DFT results

Task: estimate the PBE+rVV10L result for NbWTa2Ge8 (Pmmm).
Answer: mean atomic volume 16 Å³ per atom

Task: estimate the GGA-PBEsol result for CaCNSb (R3m) (at 0.5 GPa).
Answer: mean atomic volume 22 Å³ per atom